1. Ni1 Sb2 U1 (P4/nmm): DFT-LDA (remark: not the ground state) mean atomic volume 20.1 Å^3/atom